[VASP (rev-vdW-DF2)] SiO2 (CFI framework, T = 310 K, p = 0.7 bar), 20% Xe in Kr, desorption at 0.02 bar: cyclic adsorption capacity = 0.264 mmol/g, percentage released = 78.9 %